ordered Cd0.5Hg0.5ZrS3 in R32 / PBEsol (remark: doubtful: the cell and its end members may not have kept one structure) / energy of mixing from HgZrS3 and CdZrS3 in the R-3c structure 0.292 meV/atom